DFT results

Y₃RhIn₂Al₃ (space group #157)
functional: r²SCAN
unit-cell parameter a: 7.161 Å
lattice parameter c: 4.418 Å

In₂BiSe (space group #70)
functional: r²SCAN
unit-cell parameter a: 8.604 Å
lattice parameter b: 8.629 Å
lattice parameter c: 12.03 Å
density: 7.701 g/cm3
mean NN distance: 2.906 Å
avg. distance from Se to its 6 NNs: 2.986 Å

Zr₂Ta₂MoC₅ (space group #8)
functional: r²SCAN
unit-cell parameter a: 5.558 Å
lattice parameter b: 3.210 Å
lattice parameter c: 13.19 Å

delafossite YCuO₂ (space group #166), Nb at the Cu position, 25% Nb-doped
functional: r²SCAN
unit-cell parameter a: 3.554 Å
lattice parameter c: 17.27 Å

InAl₃P₂Sb₂ (space group #35), Ge at the Sb position, 1 of 8 replaced
functional: r²SCAN
unit-cell parameter a: 8.161 Å
lattice parameter b: 8.378 Å
lattice parameter c: 5.979 Å
average nearest-neighbor distance at the 4-coordinate dopant site: 2.493 Å
volume change per atom: -1.437 %

Ta3B2 (space group P4/mbm), F substituting for B, 1 in 12
functional: r²SCAN
unit-cell parameter a: 6.215 Å
lattice parameter c: 3.296 Å
mean separation between the doped site and its nearest neighbour (NN): 2.138 Å
volume change per atom: 1.315 %

V2Nb2C3Si (space group P3m1), Ta substituting for V (site 3 of 4), 25% Ta
functional: r²SCAN
unit-cell parameter a: 3.105 Å
lattice parameter c: 22.34 Å
average nearest-neighbor distance at the 6-coordinate dopant site: 2.209 Å
volume change per atom: 2.584 %

Mg₅Zn₂In (space group #69), Au at the In position, 1 of 4 replaced
functional: r²SCAN
remark: doubtful: the k-mesh, or the interpolation on it, may be too coarse
unit-cell parameter a: 9.907 Å
lattice parameter b: 10.10 Å